- trigonal HfTa$_{2}$C$_{3}$ (No. 164), neutral Ta-on-Hf antisite (Ta$_{Hf}$), 24 atoms per supercell: DFT (LDA) near-Fermi-level density of states (DOS, window half-width ≈ 0.4 eV) 0.295 states/eV per atom
- Ru9Hg3B2C (P-3m1): DFT-PBE near-Fermi-level density of states (DOS, window half-width ≈ 0.4 eV) 1.092 states/eV per atom, spin polarisation of the electronic states near the Fermi level -17.07 %, largest local magnetic moment (spin contribution) 0.546 μB, energy relative to the composition-weighted average of Ru$_{3}$HgC and Ru$_{3}$HgB in their Pm$\bar{3}$m forms 1.131 meV atom⁻¹
- trigonal ordered Ta$_{0.25}$Nb$_{0.75}$S$_{2}$ (No. 164): DFT-r2SCAN near-Fermi-level density of states (DOS, window half-width ≈ 0.4 eV) 0.498 states/eV per atom
- HgSiCSe, neutral Si-on-Se antisite (Si$_{Se}$) in a sheet, in-plane strain ε$_{xx}$ = ε$_{yy}$ = +1.5%, 36 atoms per cell: DFT-PBE near-Fermi-level density of states (DOS, window half-width ≈ 0.4 eV) 0.287 states/eV per atom
- tetragonal Sr$_{2}$TiNbO$_{6}$ (No. 123): WC near-Fermi-level density of states (DOS, window half-width ≈ 0.4 eV) 0.197 states/eV per atom
- Nb5C2N3 (P-6m2): DFT-PBEsol near-Fermi-level density of states (DOS, window half-width ≈ 0.4 eV) 0.422 states/eV per atom
- orthorhombic Nb$_{2}$CuAl (No. 47), subjected to -0.5% equibiaxial strain parallel to (001), a {100} plane of the underlying tetragonal lattice: DFT-r2SCAN near-Fermi-level density of states (DOS, window half-width ≈ 0.4 eV) 0.587 states/eV per atom
- B2 FeCo (No. 221), substitutional Mn impurity at the Fe site (Mn$_{Fe}$), 1/16 substitution: DFT-PBEsol (remark: doubtful) near-Fermi-level density of states (DOS, window half-width ≈ 0.4 eV) 0.709 states/eV per atom, spin polarisation of the electronic states near the Fermi level -49.71 %
- rock-salt EuS (Fm-3m), Sb substituting for S, 25% Sb: DFT-PBE near-Fermi-level density of states (DOS, window half-width ≈ 0.4 eV) 1.037 states/eV per atom, spin polarisation of the electronic states near the Fermi level 96.37 %, total spin magnetic moment of the cell 27 μB, largest local magnetic moment (spin contribution) 6.543 μB
- hexagonal TaNb$_{5}$C$_{6}$ (No. 174): DFT-PBEsol near-Fermi-level density of states (DOS, window half-width ≈ 0.4 eV) 0.553 states/eV per atom
- GeSi3C (P1), B substituting for C (next to 3 Ge and 1 Si), 1 in 6: GFN1-xTB (tight binding) near-Fermi-level density of states (DOS, window half-width ≈ 0.4 eV) 0.117 states/eV per atom
- monoclinic W$_{3}$Ag (No. 10), neutral Ag-on-W antisite (Ag$_{W}$) (site 2 of 2), 24 atoms per supercell: DFT-PBEsol near-Fermi-level density of states (DOS, window half-width ≈ 0.4 eV) 0.632 states/eV per atom
- monoclinic VRu$_{2}$IrO$_{8}$ (No. 6): BLYP near-Fermi-level density of states (DOS, window half-width ≈ 0.4 eV) 0.575 states/eV per atom, spin polarisation of the electronic states near the Fermi level 22.08 %, largest local magnetic moment (spin contribution) 0.591 μB
- triclinic Si$_{7}$C (No. 2), substitutional N impurity at the C site (N$_{C}$), 1/4 substitution: r²SCAN+rVV10 near-Fermi-level density of states (DOS, window half-width ≈ 0.4 eV) 0.115 states/eV per atom
- tetragonal In$_{4}$NSb$_{3}$ (No. 115), substitutional Cd impurity at the In site (Cd$_{In}$) (next to 2 N), 25% Cd-doped: revPBE near-Fermi-level density of states (DOS, window half-width ≈ 0.4 eV) 0.257 states/eV per atom
- trigonal InAl$_{5}$As$_{6}$ (No. 164): DFT-PBEsol near-Fermi-level density of states (DOS, window half-width ≈ 0.4 eV) 0.262 states/eV per atom
- trigonal Pd$_{2}$Si (No. 157), neutral vacant Si site (Va$_{Si}$) (site 1 of 2), 27 atoms per supercell: DFT-r2SCAN near-Fermi-level density of states (DOS, window half-width ≈ 0.4 eV) 0.312 states/eV per atom
- hexagonal Al$_{3}$V$_{3}$N$_{8}$ (No. 174), neutral Al-on-vanadium antisite (Al$_{V}$), 28 atoms per supercell: DFT-PBE (remark: doubtful: a reported test of magnetic order or of stability may not show what is said of it) near-Fermi-level density of states (DOS, window half-width ≈ 0.4 eV) 0.017 states/eV per atom
- rhombohedral ordered Hf$_{0.2}$Zr$_{0.8}$N (No. 166), substitutional B impurity at the N site (B$_{N}$) (site 3 of 3), 20% B-doped: DFT-r2SCAN near-Fermi-level density of states (DOS, window half-width ≈ 0.4 eV) 0.318 states/eV per atom
- ThFe2CSi (Cmcm), neutral Th vacancy, 30-atom cell: DFT-PBEsol near-Fermi-level density of states (DOS, window half-width ≈ 0.4 eV) 0.853 states/eV per atom, spin polarisation of the electronic states near the Fermi level -3.57 %, total spin magnetic moment of the cell 0.927 μB, largest local magnetic moment (spin contribution) 0.535 μB
- tetragonal FeNiN (No. 123): DFT-r2SCAN near-Fermi-level density of states (DOS, window half-width ≈ 0.4 eV) 0.644 states/eV per atom, spin polarisation of the electronic states near the Fermi level -20.06 %, largest local magnetic moment (spin contribution) 2.820 μB
- tetragonal FeCo$_{8}$Se$_{3}$S$_{5}$ (No. 107): DFT-PBEsol near-Fermi-level density of states (DOS, window half-width ≈ 0.4 eV) 0.502 states/eV per atom, energy relative to the composition-weighted average of FeCo$_{8}$S$_{8}$ and FeCo$_{8}$Se$_{8}$ in their Fm$\bar{3}$m forms 35.58 meV atom⁻¹
- rhombohedral NiSe (No. 160): DFT (LDA) near-Fermi-level density of states (DOS, window half-width ≈ 0.4 eV) 0.550 states/eV per atom
- Cu6GaSn (P-6m2), neutral H interstitial, 24-atom cell: DFT-r2SCAN near-Fermi-level density of states (DOS, window half-width ≈ 0.4 eV) 0.274 states/eV per atom
- rhombohedral TiNbC$_{2}$ (No. 166), substitutional W impurity at the Ti site (W$_{Ti}$), 1/7 substitution: DFT (LDA) near-Fermi-level density of states (DOS, window half-width ≈ 0.4 eV) 0.337 states/eV per atom
- rhombohedral ordered MgAl$_{0.25}$In$_{0.75}$ (No. 166): DFT (LDA) near-Fermi-level density of states (DOS, window half-width ≈ 0.4 eV) 0.383 states/eV per atom, energy relative to the composition-weighted average of MgAl and MgIn in their R$\bar{3}$m forms 15.18 meV atom⁻¹
- trigonal ZrWSe$_{2}$Te$_{2}$ (No. 156), substitutional Sb impurity at the Zr site (Sb$_{Zr}$), 1/4 substitution: rev-vdW-DF2 near-Fermi-level density of states (DOS, window half-width ≈ 0.4 eV) 0.395 states/eV per atom
- Ti3Ta3Al2C4 (P-3m1), Ga substituting for Al, 25% Ga: DFT-PBEsol near-Fermi-level density of states (DOS, window half-width ≈ 0.4 eV) 0.295 states/eV per atom
- trigonal Pt$_{4}$NiSi$_{5}$ (No. 156), substitutional Pd impurity at the Pt site (Pd$_{Pt}$) (site 2 of 4), 1/12 substitution: LAK near-Fermi-level density of states (DOS, window half-width ≈ 0.4 eV) 0.342 states/eV per atom
- TaSSe (P63mc), neutral Ta vacancy, 24-atom cell: PBE+D3(BJ) near-Fermi-level density of states (DOS, window half-width ≈ 0.4 eV) 0.551 states/eV per atom
- trigonal TaTi$_{5}$C$_{4}$Si$_{2}$ (No. 156): DFT-PBE near-Fermi-level density of states (DOS, window half-width ≈ 0.4 eV) 0.309 states/eV per atom
- Na2Al2SiGe (P4mm), neutral Al vacancy, 24-atom cell: DFT (LDA) near-Fermi-level density of states (DOS, window half-width ≈ 0.4 eV) 0.247 states/eV per atom